crystal  space group  system  functional  calculated band gap [eV]  lab value
Y3C2  P-3m1  -  GGA-PBEsol  0.0  -
tetragonal ordered Mg0.2Cd0.8O  I4/mmm  -  HSE06 hybrid DFT  1.2  -
MgCd3Cu6Si2  P3m1  -  TM  0.0  -
SnO2  I41/amd  -  HSE06 hybrid DFT  3.6  SnO2 (rutile, P42/mnm): band gap 3.7 eV (0 K)
tetragonal CoNb2  I4/mcm  -  HSE06 hybrid DFT  0.0  -
CuTa  -  (101) slab, about 10 Å thick ({221} on the underlying cubic axes)  HSE06 hybrid DFT  0.0  -
monoclinic Sr6S5Se  C2/m  -  DFT-LDA  2.4  -
rhombohedral BiBaSbB2O7  R3  -  r2SCAN meta-GGA  2.9  -